ωB97X-D3(BJ) gives the vapor-phase reaction of Pt(acac)2 with Zn(C2H5)2 to form Pt(C2H5)(acac) and Zn(C2H5)(acac) (acac: acetylacetonate) (remark: a species has a lower, rearranged form) a reaction entropy at 298 K and 1 bar of 19.5 J/(mol K) and a zero-point contribution to the reaction enthalpy of -6.4 kJ/mol.